Simulation summary

orthorhombic Hf2Zn3 [Cmcm, #63]
functional: r²SCAN
density of states within about 0.2 eV of the Fermi level: 0.674 states/eV per atom

LaY3In2, (110)-oriented slab, approximately 9 Å in thickness, {10-10}-oriented with respect to the parent hexagonal axes
functional: MS-PBEl
work function: 3.36 eV

trigonal Hf3Co2Zn3 [P31m, #157], Ni_Co, substituted fraction x = 1/6
functional: MS1
density of states within about 0.4 eV of the Fermi level: 0.651 states/eV per atom

orthorhombic TiTaW4 (100) surface [Cmmm, #65], 4.5 Å slab
functional: HSE06
density of states within about 0.2 eV of the Fermi level: 1.236 states/eV per atom

hexagonal Y3Ni2AuIn3 [P-62m, #189]
functional: PBEsol
density of states within about 0.2 eV of the Fermi level: 0.674 states/eV per atom

tetragonal YScTe [P4/nmm, #129], Sc_Y^0, 24 atoms per supercell, pure elements as reference
functional: r2SCAN+SOC
remark: doubtful: it includes the strain energy of another functional's geometry
formation energy: 0.53 eV

triclinic AuN2Te [P-1, #2]
functional: r2SCAN+D3(BJ)
bulk modulus: 11 GPa

fergusonite yttrium tantalate [C2/c, #15], As_O (3-fold site), substituted fraction x = 1/16
functional: rev-vdW-DF2
net spin moment of the cell: 1 μB

tetragonal YRhPtSi2 [P4/nmm, #129], Pt_Y^0, 40 atoms per supercell, pure elements as reference
functional: HSE06
remark: doubtful: it includes the strain energy of another functional's geometry
formation energy: 3.85 eV

Pd2Sn [P-62m], (10-10) surface, 19.2 Å film
functional: HSE06
remark: doubtful: it includes the strain energy of another functional's geometry
surface energy: 1.32 J/m²

BaMg, (101)-oriented slab, around 12 angstroms thick, outermost barium swapped out for lanthanum
functional: v2-sregTM
density of states within about 0.2 eV of the Fermi level: 1.171 states/eV per atom

tetragonal Sr2Au [I4/mcm, #140], Li_Au, substituted fraction x = 1/8
functional: r²SCAN
lattice constant a: 7.761 Å
lattice constant c: 7.318 Å
mean distance from the doped site to its 10 nearest neighbours: 3.478 Å
change in volume per atom: 2.351 %

cubic FrAt (francium astatide) [Pm-3m, #221], (110) surface plane, 16.5 Å slab
functional: HSE06
electron affinity: 2.04 eV

tetragonal LaCoGe3 [I4mm, #107], Sn_Ge (5-fold site), substituted fraction x = 1/15
functional: r2SCAN+rVV10+SOC
density of states within about 0.4 eV of the Fermi level: 0.376 states/eV per atom

orthorhombic In3Ga3As2Sb4 [Pmm2, #25], Cd_Ga (site 1 of 3), substituted fraction x = 1/6
functional: HSE06
remark: doubtful: it includes the strain energy of another functional's geometry
substitution energy: 0.82 eV

trigonal BaCaAu2As2 [P-3m1, #164]
functional: r2SCAN+SOC
calculated gap between filled and empty levels: 0.000 eV

tetragonal RhNiCu2 (100) surface [I-4m2, #119], 3.6 Å slab
functional: PET-OMat-S (machine-learned potential)
surface energy: 1.83 J/m²

tetragonal Nb2RhCo [P4/mmm, #123], Nb_Co^0, supercell of 32 atoms
functional: HSE06
density of states within about 0.4 eV of the Fermi level: 0.677 states/eV per atom

orthorhombic PBr5 (phosphorus pentabromide) [Pbcm, #57], Vac_P^0, supercell of 48 atoms
functional: LDA
net spin moment of the cell: 1 μB
largest spin moment on one atom: 0.239 μB

tetragonal TiCrAl6 [P4/mmm, #123], Vac_Ti^0, supercell of 32 atoms
functional: SCAN
density of states within about 0.4 eV of the Fermi level: 0.400 states/eV per atom
spin polarisation near the Fermi level: -16.04 %
net spin moment of the cell: 10.24 μB
largest spin moment on one atom: 2.985 μB

K3Cu2O4 [Cmcm]
functional: PBEsol
density of states within about 0.4 eV of the Fermi level: 0.307 states/eV per atom
spin polarisation near the Fermi level: 47.97 %
largest spin moment on one atom: 0.361 μB

monoclinic HfNb2Ti3C6 [C2/m, #12], Si_C (site 2 of 2), substituted fraction x = 1/18
functional: PBEsol
substitution energy: 2.96 eV

MnCu2Zn6 [C2/m], (010) surface, 7.6 Å film
functional: vdW-DF-cx
remark: not the ground state; doubtful: it includes the strain energy of another functional's geometry
surface energy: 1.87 J/m²

orthorhombic CaZn2Al2 [Cmme, #67], Si_Al (5-fold site), substituted fraction x = 1/12
functional: PET-MAD-S 1.6 (machine-learned potential)
substitution energy: -0.31 eV

orthorhombic NiCu6Ru2 [Immm, #71]
functional: r²SCAN
density of states within about 0.4 eV of the Fermi level: 0.918 states/eV per atom
energy of mixing from NiCu8 and NiRu8 in the I4/mmm structure: 205.2 meV/atom

hexagonal Ta2NbVN4 [P-6m2, #187], Mn_V, substituted fraction x = 1/4
functional: WC
remark: doubtful: the moment doesn't fit the electron count, so bands are partly filled on this k-mesh
net spin moment of the cell: 1.875 μB
largest spin moment on one atom: 2.962 μB

P [Amm2], neutral P vacancy (site 1 of 4), 24-atom cell, from the pure elements
functional: LDA
remark: doubtful: it includes the strain energy of another functional's geometry
formation energy: 0.77 eV

trigonal Ca9Sn3O2 [P-3m1, #164], Vac_Sn^0 (site 2 of 2), 28 atoms per supercell, pure elements as reference
functional: SOGGA11
remark: doubtful: it includes the strain energy of another functional's geometry
formation energy: 4.26 eV

rhombohedral Sc4Pd2AgIn (10-10) surface [R-3m, #166], 5.5 Å slab
functional: PBEsol
work function: 3.52 eV

ilmenite-type zinc metastannate (10-11) surface, 8.7 Å slab
functional: SevenNet-l3i5 (machine-learned potential)
surface energy: 1.47 J/m²

orthorhombic TiVO4 (110) surface [C222_1, #20], 4.6 Å slab
functional: r²SCAN
mean distance to the nearest neighbour: 1.795 Å
distance between the film's outermost nuclei: 3.880 Å
shortest distance between two atoms: 1.759 Å

tetragonal SrRuGa (101) surface [P4/nmm, #129], 11.3 Å slab
functional: HSE06
density of states within about 0.2 eV of the Fermi level: 0.326 states/eV per atom